Calculations on Ba5Co5O14 (P-3m1, no. 164) with r2SCAN yield a mass density of 6.13 g cm⁻³, a signed distance to the hull of all other phases (positive above) of -3 meV per atom and an E_coh of 5.13 eV/atom.

With r2SCAN+rVV10, we obtain for CdIn2F4 (I4/mmm, no. 139) a mass density of 6.13 g cm⁻³, a signed distance to the hull of all other phases (positive above) of -1 meV per atom and an E_coh of 3.62 eV/atom.

With r2SCAN, we obtain for Hf6N5 (C2/m, no. 12) a mass density of 13.68 g cm⁻³, a signed distance to the hull of all other phases (positive above) of 37 meV per atom, an E_coh of 7.45 eV/atom and a N(EF) of 0.34 per eV per atom.

Calculations on AgZnInSe3 (C2221) with r2SCAN yield a mass density of 5.55 g cm⁻³, a signed distance to the hull of all other phases (positive above) of 16 meV per atom and an E_coh of 3.01 eV/atom.

With r2SCAN, we obtain for Nb4Ga2C (F-43m) a mass density of 8.19 g cm⁻³, a signed distance to the hull of all other phases (positive above) of 49 meV per atom, an E_coh of 6.07 eV/atom and a N(EF) of 0.30 per eV per atom.

With r2SCAN, we obtain for CsCl-type MnRh a mass density of 9.38 g cm⁻³, a signed distance to the hull of all other phases (positive above) of -91 meV per atom, an E_coh of 4.75 eV/atom and a N(EF) of 0.81 per eV per atom.

With r2SCAN, we obtain for HfZr5C5 (C2/m, no. 12) (no spin) a mass density of 7.41 g cm⁻³, an E_coh of 7.56 eV/atom and a N(EF) of 0.323 per eV per atom.

Calculations on Zr3Ti2Al3 (P63/mcm, no. 193) with r2SCAN yield a mass density of 4.86 g cm⁻³, a signed distance to the hull of all other phases (positive above) of 30 meV per atom, an E_coh of 5.06 eV/atom and a N(EF) of 0.97 per eV per atom.

Calculations on CuTa2S4 (Pmc21, no. 26) with r2SCAN yield a mass density of 7.24 g cm⁻³, a signed distance to the hull of all other phases (positive above) of -1 meV per atom, an E_coh of 5.61 eV/atom and a N(EF) of 0.30 per eV per atom.

With r2SCAN+rVV10, we obtain for Hf3Sn (P63/mmc) a mass density of 12.80 g cm⁻³, a signed distance to the hull of all other phases (positive above) of 31 meV per atom, an E_coh of 6.16 eV/atom and a N(EF) of 0.67 per eV per atom.

Calculations on SrW4O12 (Im-3m, no. 229) with PBEsol yield a mass density of 7.45 g cm⁻³, a signed distance to the hull of all other phases (positive above) of -12 meV per atom and a N(EF) of 0.16 per eV per atom.

With r2SCAN+rVV10, we obtain for Si3AsTe6 (P21/m, no. 11) a mass density of 5.48 g cm⁻³, a signed distance to the hull of all other phases (positive above) of 161 meV per atom, an E_coh of 3.17 eV/atom and a N(EF) of 0.34 per eV per atom.

With r2SCAN, we obtain for HfVIr (Imma, no. 74) a mass density of 14.52 g cm⁻³, a signed distance to the hull of all other phases (positive above) of -6 meV per atom, an E_coh of 6.84 eV/atom and a N(EF) of 0.58 per eV per atom.

With r2SCAN, we obtain for Al2AsSe (P4/mmm, no. 123) a mass density of 4.56 g cm⁻³, a signed distance to the hull of all other phases (positive above) of 302 meV per atom, an E_coh of 3.58 eV/atom and a N(EF) of 0.20 per eV per atom.

Experimentally, NiAl (Pm-3m) has a density of 5.86 g/cm³. With r2SCAN, we obtain for B2 NiAl (Pm-3m, no. 221) a mass density of 6.06 g cm⁻³, a signed distance to the hull of all other phases (positive above) of -55 meV per atom, an E_coh of 4.80 eV/atom and a N(EF) of 0.39 per eV per atom.

Calculations on Ba2Zn3Si (Fmmm, no. 69) with r2SCAN yield a mass density of 4.99 g cm⁻³, a signed distance to the hull of all other phases (positive above) of 43 meV per atom, an E_coh of 2.51 eV/atom and a N(EF) of 0.40 per eV per atom.

Calculations on Ca3Sc(BO3)3 (R-3, no. 148) with r2SCAN yield a mass density of 3.06 g cm⁻³, a signed distance to the hull of all other phases (positive above) of 24 meV per atom and an E_coh of 6.57 eV/atom.

With HSE06, we obtain for CaMg28ZnCr2O32 (Fmmm) a mass density of 3.81 g cm⁻³ and a signed distance to the hull of all other phases (positive above) of 62 meV per atom.

Calculations on HfSi2O6 (C2/c) with r2SCAN yield a mass density of 4.82 g cm⁻³, a signed distance to the hull of all other phases (positive above) of 50 meV per atom and an E_coh of 6.90 eV/atom.

With r2SCAN, we obtain for ZrPd6Cu (P4/mmm, no. 123) a mass density of 10.87 g cm⁻³, a signed distance to the hull of all other phases (positive above) of 21 meV per atom, an E_coh of 4.75 eV/atom and a N(EF) of 0.65 per eV per atom.

Calculations on AgZn2O(BO3) (P21/c) with r2SCAN+rVV10 yield a mass density of 4.79 g cm⁻³, a signed distance to the hull of all other phases (positive above) of 103 meV per atom and an E_coh of 4.64 eV/atom.

With r2SCAN, we obtain for Cu48Sn15As (Fmm2, no. 42) (no spin) a mass density of 9.11 g cm⁻³, an E_coh of 3.70 eV/atom and a N(EF) of 0.241 per eV per atom.

Calculations on Sr2GeO4 (I4/mmm, no. 139) with r2SCAN+U yield a mass density of 5.70 g cm⁻³ and a signed distance to the hull of all other phases (positive above) of 75 meV per atom.

Calculations on Sr2Pt7Ga12 (P-6) with r2SCAN yield a mass density of 10.74 g cm⁻³, a signed distance to the hull of all other phases (positive above) of 20 meV per atom, an E_coh of 4.43 eV/atom and a N(EF) of 0.27 per eV per atom.

Calculations on Zr2Ge (I4/mcm, no. 140) with r2SCAN+rVV10 yield a mass density of 7.11 g cm⁻³, a signed distance to the hull of all other phases (positive above) of -27 meV per atom, an E_coh of 6.17 eV/atom and a N(EF) of 0.45 per eV per atom.

Calculations on HgCd3Te4 (P-43m, no. 215) with r2SCAN+rVV10 yield a mass density of 6.28 g cm⁻³, a signed distance to the hull of all other phases (positive above) of 4 meV per atom and an E_coh of 2.27 eV/atom.

With r2SCAN, we obtain for ErIn(BO3)2 (R-3, no. 148) a mass density of 6.04 g cm⁻³ and a signed distance to the hull of all other phases (positive above) of 16 meV per atom.

With r2SCAN, we obtain for La3Cu4Ge4 (Immm, no. 71) (no spin) a mass density of 7.33 g cm⁻³, an E_coh of 4.53 eV/atom and a N(EF) of 0.273 per eV per atom.

With r2SCAN, we obtain for HfOsSi (Ima2, no. 46) a mass density of 14.13 g cm⁻³, a signed distance to the hull of all other phases (positive above) of -115 meV per atom, an E_coh of 7.29 eV/atom and a N(EF) of 0.26 per eV per atom.

Calculations on ZnCN2 (R-3m, no. 166) with r2SCAN yield a mass density of 4.13 g cm⁻³, a signed distance to the hull of all other phases (positive above) of 52 meV per atom and an E_coh of 4.76 eV/atom.

With r2SCAN+rVV10, we obtain for Y3Cu2Ga (P21/m, no. 11) a mass density of 5.86 g cm⁻³, an E_coh of 4.43 eV/atom and a N(EF) of 0.572 per eV per atom.

With r2SCAN+U+rVV10, we obtain for MnSnI4 (C2/m) a mass density of 5.02 g cm⁻³ and a signed distance to the hull of all other phases (positive above) of 16 meV per atom.